First-principles data

Calculations on a neutral Pt vacancy (site 1 of 3) in PdPtGe (P1) (27-atom cell, from the pure elements) with GGA-PBE yield a formation energy E_f of 0.43 eV.
With GGA-PBE, we obtain for a neutral magnesium vacancy (VMg) in wurtzite magnesium telluride (P6₃mc) (36-atom cell, Te-rich) a formation energy E_f of 2.21 eV.
With r²SCAN, we obtain for a neutral tungsten antisite on the molybdenum site (WMo) in tetragonal Nb₂W₂Mo (I4/mmm) (25-atom cell, from the pure elements) a formation energy E_f of 0.20 eV.
Calculations on a neutral oxygen vacancy (VO) (site 3 of 4) in trigonal ordered Cd₀.₂₅Zn₀.₇₅O (P3m1) (32-atom cell, from the pure elements) with r²SCAN yield a formation energy E_f of 2.13 eV.
Calculations on a neutral gallium antisite on the phosphorus site (GaP) in trigonal Ga₄N₃P (P3m1) (32-atom cell, from the pure elements) with PET-OMat-S (machine-learned potential) yield a formation energy E_f of 1.08 eV.
With PET-OMat-S (machine-learned potential), we obtain for a neutral nitrogen vacancy (VN) (next to 6 In) in rhombohedral ordered Sc₀.₆In₀.₄N (R3̄m) (30-atom cell, from the pure elements) a formation energy E_f of 1.25 eV.
With PBE+D3(BJ), we obtain for a neutral tellurium antisite on the sulfur site (TeS) in trigonal HfSTe (P3m1) (27-atom cell, from the pure elements) a formation energy E_f of 1.50 eV.
Calculations on a neutral native manganese interstitial (Mnᵢ) in tetragonal Na₂Mn₂CS (P4mm) (24-atom cell, from the pure elements) with GGA-PBEsol (remark: doubtful) yield a formation energy E_f of 0.64 eV.
With r²SCAN, we obtain for a neutral ruthenium vacancy (VRu) (site 2 of 2) in rhombohedral Ru₄Ge₃C (R3) (32-atom cell, from the pure elements) (remark: doubtful: it includes the strain energy of another functional's geometry) a formation energy E_f of 1.65 eV.
With PET-OMat-S (machine-learned potential), we obtain for a neutral tin vacancy (VSn) in orthorhombic Sr₂SnS₄ (Ama2) (28-atom cell, from the pure elements) a formation energy E_f of 3.31 eV.
Calculations on the neutral nitrogen interstitial (Nᵢ) in rhombohedral PtTe (R3̄m) (28-atom cell, Te-rich) with LDA (remark: doubtful: it includes the strain energy of another functional's geometry) yield a formation energy E_f of 2.33 eV.
With GGA-PBEsol, we obtain for a neutral oxygen vacancy (VO) in rhombohedral ordered Zn₀.₅Cd₀.₅CO₃ (R3̄) (40-atom cell, from the pure elements) a formation energy E_f of 4.38 eV.